First-principles data

Within PBEsol, V5Re4S (Cmcm) is found to have a mean surface energy of the equilibrium shape of 2.45 J/m², a share of the equilibrium shape on its main form of face of 44 %, a flatness of the equilibrium shape of 1.84, an elongation of the equilibrium shape of 1.05, a sphericity of the equilibrium shape of 0.85 and a formation energy of a 5 nm particle of -0.158 eV per atom. Within PBEsol, La2 Ni1 Zn2 (Cmcm, orthorhombic) is found to have a formation energy of -0.28 eV per atom. Ni2 Rh1 V5 (P-4m2, tetragonal) was studied in r2SCAN, where its largest atomic moment equals 0.80 μB, its magnetisation equals 0.36 T, its size of the spin polarisation at Fermi level equals 29 % and its lead of parallel spins over the best other order equals 9 meV per magnetic atom. the (111) Co6 Ge1 W1 surface (Fm-3m, cubic) was studied in r2SCAN, where its surface energy equals 1.95 J/m². O9 Ta2 Zn4 (C2/c, monoclinic) was studied in r2SCAN, where its shear modulus equals 49 GPa and its Young's modulus equals 133 GPa. Within r2SCANh, Bi11 In20 O48 Tl1 (C2, monoclinic) is found to have a calculated least direct gap of 3.00 eV, a calculated band gap with spin-orbit coupling of 2.83 eV, a density of 7.87 g/cm³ and an energy above competing phases of 113 meV/atom. Within r2SCAN+rVV10, Br1 F1 Ga1 La4 Ni2 Si3 (R3m, rhombohedral) is found to have a bulk modulus of 72 GPa. The (112) surface of PtS (P42/mmc) was studied in r2SCAN+rVV10, where its surface energy equals 1.35 J/m². Within r2SCAN+rVV10, Fe1 Te1 Zr1 (F-43m, cubic) is found to have a volume of 18.3 Å³ per atom. TaNbWRe (F-43m) was studied in r2SCAN, where its formation energy equals -0.26 eV per atom. Within r2SCAN+rVV10, the (101) C1 F6 O2 Te1 surface (P-1, triclinic) is found to have a surface energy of 0.09 J/m². HgMo7Si14N28 (P-6) was studied in the study of doping limits (r2SCAN+rVV10, against HSE06's band edges), where its n-type doping limit below the conduction-band bottom equals -0.97 eV, its p-type doping limit above the valence-band top equals -1.34 eV and its higher doping limit equals -0.97 eV.